DFT results

NiCoHfSi₂ in I-4m2, #119 / DFT-PBEsol / a-axis length 3.680 Å / c-axis length 9.656 Å / ρ 8.945 g/cm3 / mean NN distance 2.356 Å / minimum interatomic distance 2.234 Å
SrSi₂ in P4₁32, #213, Ga dopant on a Si site, 1 of 16 replaced / DFT-r2SCAN / a-axis length 6.551 Å / average nearest-neighbor distance at the 3-coordinate dopant site 2.449 Å / ΔV/V (per-atom volumes) 0.364 %
LaRbS₂ in R-3m, #166 / DFT-PBEsol / a-axis length 4.266 Å / c-axis length 22.62 Å / ρ 4.032 g/cm3 / mean NN distance 3.001 Å / minimum interatomic distance 2.886 Å [expt.: a = 4.292, c = 22.89 Å (α-NaFeO2 type, X-ray diffraction)]
InP / DFT-PBEsol / a-axis length 5.870 Å / ρ 4.789 g/cm3 / mean NN distance 2.542 Å / minimum interatomic distance 2.542 Å [expt.: a = 5.869 Å (sphalerite, 298 K), density = 4.79 g/cm³ (theoretical density)]
TaTiSi₄ in F222, #22, Ga dopant on a Si site (10-fold site), 1 of 24 replaced / DFT-PBEsol / a-axis length 4.792 Å / unit-cell parameter b 8.253 Å / c-axis length 8.571 Å / average nearest-neighbor distance at the 10-coordinate dopant site 2.689 Å / ΔV/V (per-atom volumes) 0.516 %
Al₂Ga₃PAs₄ in R3m, #160 / DFT-PBE / a-axis length 4.027 Å / c-axis length 49.30 Å / ρ 4.272 g/cm3 / mean NN distance 2.452 Å / minimum interatomic distance 2.384 Å
LuSi2TaO8 in I-4 / DFT-PBE / a-axis length 4.743 Å / c-axis length 10.60 Å
MoNbS₃Se in P3m1, #156, Cl dopant on a Se site, 1 of 4 replaced / PBE+D3(BJ) / a-axis length 3.239 Å / c-axis length 12.18 Å / average nearest-neighbor distance at the 3-coordinate dopant site 2.525 Å / ΔV/V (per-atom volumes) -0.475 %